Simulation summary

| Formula | Case | Functional | Remark | Result |
|---|---|---|---|---|
| the reaction cyclo[C(CH3)CH2CH2CH2CHCH]* → cyclo[C(CH3)CH2CH2CHCHCH]* + H* on Mo(110) | - | r2SCAN+rVV10//rev-vdW-DF2 | the same calculation in rev-vdW-DF2 missed its lab check | activation barrier from the adsorbed reactant 0.23 eV |
| C₂H₄_ad → 2 CH₂_ad on Pt(111) | - | rev-vdW-DF2 | this method missed its lab check | activation barrier from the adsorbed reactant 1.97 eV; energy of the transition state relative to the gas-phase reactant 0.48 eV |
| SiH₃SiHSiH₃* → SiH₃SiH* + SiH₃* step on ruthenium/silicon-terminated CsCl-type RuSi(110) | - | RPBE//rev-vdW-DF2 | a bond is so stretched that an adsorbate may be little more than its pieces; the surface itself rearranges; only an estimate, as no saddle converged | activation barrier from the adsorbed reactant 0.76 eV |
| reaction SiCH2CHCH2* → CH2CHCH2* + Si* on Si-terminated IrSi(011) (axes b < a < c) | - | r2SCAN+rVV10//rev-vdW-DF2 | the same calculation in rev-vdW-DF2 missed its lab check; only an estimate, as no saddle converged | activation barrier from the adsorbed reactant 0.49 eV |
| the reaction CH3CO* → CH2CO* + H* on Ni(111) | - | r2SCAN+rVV10//rev-vdW-DF2 | the same calculation in rev-vdW-DF2 missed its lab check | activation barrier from the adsorbed reactant 0.76 eV |
| the reaction Ti(N(CH3)2)4* → Ti(CH3NCH2)(N(CH3)2)3* + H* on Si-terminated C54-TiSi2(111) precovered with 17.6 Ti per nm² | 1.82 nm² cell | RPBE//rev-vdW-DF2 | the program warned about an electronic state; the barrier may be too high, as the path starts above the reactants' lowest state | activation barrier from the adsorbed reactant 0.91 eV |
| the reaction Co(CO)3(NO)* → Co(CO)2(NO)* + CO* on Al/Co-terminated CoAl(110) | - | rev-vdW-DF2 | this method missed its lab check | activation barrier from the adsorbed reactant 0.15 eV; energy of the transition state relative to the gas-phase reactant -2.69 eV |
| reaction Ru(Me-amd)2(CO)2* → Ru(Me-amd)2(CO)* + CO* on Ru(0001) precovered with 12.6 Si per nm² | 1.59 nm² cell, Me-amd: N,N'-dimethylacetamidinate | optB88-vdW//rev-vdW-DF2 | the same calculation in rev-vdW-DF2 missed its lab check on clean surfaces' barriers; the surface itself rearranges; an adsorbed state may be short-lived; the layer has a lower arrangement that the search missed; the layer rearranges into a lower form than its reference; the search may have missed a lower arrangement of the layer; DFT didn't follow the whole path | activation barrier from the adsorbed reactant 0.55 eV |
| the reaction Al(CH3CH(CH2)CH3)I2* → Al(CH3CH(CH2)CH3)I* + I* on Al-terminated Al3Ti(110) | - | RPBE//rev-vdW-DF2 | an adsorbate has partly split | activation barrier from the adsorbed reactant 0.01 eV |
| reaction CNH* → NH* + C* on N-terminated ε-TaN(10-11) | - | RPBE//rev-vdW-DF2 | - | activation barrier from the adsorbed reactant 1.42 eV |
| dissociation step *SiF₃N(CH₃)₂ → *N(CH₃)₂ + *SiF₃ on the (100) facet of CoSi terminated by both Co and Si | - | RPBE//rev-vdW-DF2 | the saddle is mainly another motion than the bond's breaking; the reactant is unbound in this method, so this means little | activation barrier from the adsorbed reactant 0.68 eV |
| Si₂H₆_ad → 2 SiH₃_ad on Cu(111) | - | RPBE//rev-vdW-DF2 | an adsorbate has partly split; it probably has a faster way to split | activation barrier from the adsorbed reactant 0.06 eV |
| the reaction Al(CH2CHCH2)(CH3)* → Al(CH2CHCH2)* + CH3* on Al/Rh-terminated RhAl(110) | - | RPBE//rev-vdW-DF2 | - | activation barrier from the adsorbed reactant 0.79 eV |
| transfer of one H atom from adsorbed cyclo[C(CHCH₂)CCCHCH] to the surface, giving cyclo[C(CHCH)CCCHCH]*, on the silicon-terminated (111) facet of NiSi₂ | - | rev-vdW-DF2 | this method missed its lab check | activation barrier from the adsorbed reactant 1.24 eV |
| the reaction H2* → 2 H* on Si-terminated tetragonal MoSi2(112) | - | r2SCAN+rVV10//rev-vdW-DF2 | the same calculation in rev-vdW-DF2 missed its lab check | activation barrier from the adsorbed reactant 0.66 eV; energy of the transition state relative to the gas-phase reactant 0.61 eV |
| reaction Si(CH3)(OC(CF3)(CHC(CF3)(O)))* → hfac* + SiCH3* on Ir(111) | hfac: hexafluoroacetylacetonate | r2SCAN+rVV10//rev-vdW-DF2 | the same calculation in rev-vdW-DF2 missed its lab check | activation barrier from the adsorbed reactant 0.68 eV |
| reaction cyclo[CH(SiCl₂)CHCHCHCH]* → (Cp)* + SiCl₂* on Si-terminated Mo₃Si(110) | - | optB88-vdW//rev-vdW-DF2 | the same calculation in rev-vdW-DF2 missed its lab check; the barrier may be far too high, as the path may not begin at the reactant's lowest pose | activation barrier from the adsorbed reactant 0.93 eV |
| MoO₂(NH₃)Br₂* → MoO₂Br₂* + NH₃* on the Mo/N-terminated β-Mo₂N(001) surface | - | RPBE//rev-vdW-DF2 | - | activation barrier from the adsorbed reactant 0.69 eV |
| (CH₃)₂NNH₂* → N(CH₃)₂* + NH₂* on Rh(111) precovered with 6.0 N atoms/nm² | 1.01 nm² cell | optB88-vdW//rev-vdW-DF2 | the same calculation in rev-vdW-DF2 missed its lab check on clean surfaces' barriers; the layer has a lower arrangement that the search missed; the layer rearranges into a higher form than its reference, and a lower one may exist | activation barrier from the adsorbed reactant 0.71 eV; reverse activation barrier from the separately adsorbed products 1.05 eV; energy of the transition state less that on the clean surface, both relative to the gas 0.30 eV |
| reaction CH₂CHCH₂(a) → CH₂CHCH(a) + H(a) on δ-Ni₂Si(100), Ni termination, b < a < c axis convention | - | RPBE//rev-vdW-DF2 | - | activation barrier from the adsorbed reactant 1.10 eV |
| elementary step CH₃N(CH)CH₂CH₂N(CH₃)CH₃* → CH₃N(C)CH₂CH₂N(CH₃)CH₃* + H* at the Al/Ni-terminated (110) surface of NiAl | - | optB88-vdW//rev-vdW-DF2 | the same calculation in rev-vdW-DF2 missed its lab check | activation barrier from the adsorbed reactant 0.88 eV |
| scission of CHOH* into HCO* and H* on γ-TiAl(110) terminated by Al | - | RPBE//rev-vdW-DF2 | - | activation barrier from the adsorbed reactant 0.50 eV |
| dissociation of adsorbed BH into adsorbed B and H on W(110) | - | optB88-vdW//rev-vdW-DF2 | the same calculation in rev-vdW-DF2 missed its lab check | activation barrier from the adsorbed reactant 0.62 eV |
| elementary step SiHCl₂* → SiHCl* + Cl* at the Co/Si-terminated (110) surface of CoSi₂ | - | r2SCAN+rVV10//rev-vdW-DF2 | the same calculation in rev-vdW-DF2 missed its lab check | activation barrier from the adsorbed reactant 0.35 eV |